DFT results

crystal & symmetry & system & theory & result & lab value \\
\hline
Ti$_{3}$NbIn$_{2}$N$_{2}$ & P3m1 & - & r2SCAN & crystal density 7.04 g cm⁻³; energy above the lowest-energy combination of other phases 36 meV atom⁻¹; atomisation energy per atom 5.45 eV/atom; DOS at E$_{F}$ 0.54 per eV per atom & - \\
Sr$_{3}$CdO & P4/mmm & - & r2SCAN+rVV10 & crystal density 4.65 g cm⁻³; energy above the lowest-energy combination of other phases 31 meV atom⁻¹; atomisation energy per atom 3.33 eV/atom; DOS at E$_{F}$ 0.64 per eV per atom & - \\
Sr$_{8}$AlHf$_{7}$N$_{16}$ & C2/m & - & r2SCANh & crystal density 8.13 g cm⁻³; energy above the lowest-energy combination of other phases 120 meV atom⁻¹ & - \\
HoAu4 & I4/m & - & r2SCAN & crystal density 16.73 g cm⁻³; energy above the lowest-energy combination of other phases -15 meV atom⁻¹; DOS at E$_{F}$ 0.29 per eV per atom & - \\
YRuO4 & Pc & - & r2SCAN & crystal density 5.85 g cm⁻³; energy above the lowest-energy combination of other phases 60 meV atom⁻¹; atomisation energy per atom 5.87 eV/atom & - \\
AgAu4Sn & C2 & - & r2SCAN & crystal density 15.29 g cm⁻³; energy above the lowest-energy combination of other phases 46 meV atom⁻¹; atomisation energy per atom 3.34 eV/atom; DOS at E$_{F}$ 0.28 per eV per atom & - \\
Hg$_{8}$Se$_{7}$S & F$\bar{4}$3m & - & r2SCAN & crystal density 7.81 g cm⁻³; energy above the lowest-energy combination of other phases 11 meV atom⁻¹; atomisation energy per atom 1.77 eV/atom; DOS at E$_{F}$ 0.01 per eV per atom & - \\
BaErCuS$_{3}$ & Cmcm & - & HSE06 & crystal density 5.63 g cm⁻³; energy above the lowest-energy combination of other phases -66 meV atom⁻¹ & - \\
NbFeBe & Imma & - & r2SCAN & crystal density 7.04 g cm⁻³; energy above the lowest-energy combination of other phases 38 meV atom⁻¹; atomisation energy per atom 5.08 eV/atom; DOS at E$_{F}$ 0.67 per eV per atom & - \\
Pd$_{8}$ZnSb$_{2}$ & R$\bar{3}$c & - & r2SCAN & crystal density 10.93 g cm⁻³; energy above the lowest-energy combination of other phases 28 meV atom⁻¹; atomisation energy per atom 3.98 eV/atom; DOS at E$_{F}$ 0.51 per eV per atom & - \\
DyFeB & P4/nmm & - & r2SCAN+rVV10 & crystal density 8.18 g cm⁻³; energy above the lowest-energy combination of other phases 27 meV atom⁻¹; DOS at E$_{F}$ 0.56 per eV per atom & - \\
ScIrSi2 & Pnma & - & r2SCAN & crystal density 7.28 g cm⁻³; energy above the lowest-energy combination of other phases 97 meV atom⁻¹; atomisation energy per atom 5.97 eV/atom; DOS at E$_{F}$ 0.64 per eV per atom & - \\
Mg2CoTa2O8 & C2/c & - & r2SCAN+U & crystal density 6.87 g cm⁻³; energy above the lowest-energy combination of other phases 17 meV atom⁻¹ & - \\
CaIrO3-type magnesium metasilicate & - & - & r2SCAN & crystal density 4.10 g cm⁻³; energy above the lowest-energy combination of other phases 246 meV atom⁻¹; atomisation energy per atom 5.80 eV/atom & MgSiO3 (phase not stated): density = 3.19 g/cm³ (monoclinic) \\
TbZnGe & P6$_{3}$/mmc & - & r2SCAN & crystal density 8.15 g cm⁻³; energy above the lowest-energy combination of other phases -73 meV atom⁻¹; DOS at E$_{F}$ 0.18 per eV per atom & - \\
ZrCo$_{3}$B$_{2}$ & P6/mmm & - & r2SCAN & crystal density 7.90 g cm⁻³; energy above the lowest-energy combination of other phases 59 meV atom⁻¹; atomisation energy per atom 5.82 eV/atom; DOS at E$_{F}$ 0.43 per eV per atom & - \\
NaYOsH6 & F-43m & - & r2SCAN & crystal density 5.89 g cm⁻³; energy above the lowest-energy combination of other phases -108 meV atom⁻¹; atomisation energy per atom 3.63 eV/atom & - \\
δ-TaN & Fm-3m & no spin & r2SCAN & crystal density 15.24 g cm⁻³; atomisation energy per atom 7.33 eV/atom; DOS at E$_{F}$ 0.365 per eV per atom & TaN (hexagonal, P-62m): cohesive energy = 7.8 eV per atom (atomization enthalpy at 298 K, thermochemical cycle); TaN (δ, fcc, Fm-3m): density = 15.6 g/cm³ \\
Sm$_{4}$PdCu$_{3}$ & Pmm2 & - & r2SCAN & crystal density 8.15 g cm⁻³; energy above the lowest-energy combination of other phases 8 meV atom⁻¹; DOS at E$_{F}$ 0.68 per eV per atom & - \\
BaLaO & P4/nmm & - & r2SCAN & crystal density 4.13 g cm⁻³; atomisation energy per atom 4.96 eV/atom; DOS at E$_{F}$ 0.64 per eV per atom & - \\
Sc$_{5}$Ga$_{2}$Sb$_{2}$ & Cmce & - & r2SCAN & crystal density 5.05 g cm⁻³; energy above the lowest-energy combination of other phases -30 meV atom⁻¹; atomisation energy per atom 4.34 eV/atom; DOS at E$_{F}$ 0.40 per eV per atom & - \\
β-gallium(III) selenide & Cc & - & r2SCAN+rVV10 & crystal density 5.07 g cm⁻³; energy above the lowest-energy combination of other phases -24 meV atom⁻¹; atomisation energy per atom 3.51 eV/atom & Ga2Se3 (phase not stated): cohesive energy = 3.37 eV per atom (heats of formation) \\
Gd$_{7}$Ni$_{8}$SbO$_{16}$ & P$\bar{1}$ & - & r2SCAN & crystal density 6.34 g cm⁻³; energy above the lowest-energy combination of other phases 312 meV atom⁻¹; atomisation energy per atom 5.70 eV/atom & - \\
In$_{2}$SnBr$_{6}$ & R3 & - & r2SCAN+rVV10 & crystal density 4.71 g cm⁻³; energy above the lowest-energy combination of other phases 30 meV atom⁻¹; atomisation energy per atom 2.83 eV/atom & - \\
ScZr$_{2}$Te$_{4}$ & C2/m & - & r2SCAN+rVV10 & crystal density 6.37 g cm⁻³; energy above the lowest-energy combination of other phases 6 meV atom⁻¹; atomisation energy per atom 4.94 eV/atom; DOS at E$_{F}$ 0.46 per eV per atom & - \\
Gd$_{2}$GeO$_{5}$ & P2$_{1}$/c & - & r2SCAN & crystal density 7.10 g cm⁻³; energy above the lowest-energy combination of other phases -5 meV atom⁻¹; atomisation energy per atom 6.36 eV/atom & density = 7.07 g/cm³ \\
La$_{8}$Si$_{8}$CO$_{28}$ & P1 & no spin & r2SCAN & crystal density 5.03 g cm⁻³; atomisation energy per atom 6.75 eV/atom & - \\
Li$_{2}$V$_{3}$Si$_{3}$O$_{10}$ & C2/c & - & r2SCAN+U & crystal density 3.50 g cm⁻³; energy above the lowest-energy combination of other phases 47 meV atom⁻¹ & - \\
half-Heusler ZrCoBi & - & - & r2SCAN+rVV10 & crystal density 10.20 g cm⁻³; energy above the lowest-energy combination of other phases -93 meV atom⁻¹; atomisation energy per atom 4.94 eV/atom & - \\
Ca$_{7}$Sn$_{4}$VSe$_{16}$ & C2/m & - & HSEsol & crystal density 4.54 g cm⁻³; energy above the lowest-energy combination of other phases 46 meV atom⁻¹ & - \\
HoPd3S4 & Pm-3n & - & r2SCAN & crystal density 6.89 g cm⁻³; energy above the lowest-energy combination of other phases 9 meV atom⁻¹; DOS at E$_{F}$ 0.42 per eV per atom & - \\
LaMg4Al2 & P42/mnm & - & r2SCAN & crystal density 2.90 g cm⁻³; energy above the lowest-energy combination of other phases 67 meV atom⁻¹; atomisation energy per atom 2.73 eV/atom; DOS at E$_{F}$ 0.59 per eV per atom & - \\